[DFT (r2SCAN)] Ir-site S at the [1-10] symmetric tilt Σ3 (112) grain boundary in CsCl-type IrAl, substituting for Ir 0.8 Å from the boundary plane, one solute atom per 0.88 nm² (remark: not checked against measurements): ΔE_seg from a substitutional site in bulk IrAl (negative = attractive) = -1.40 eV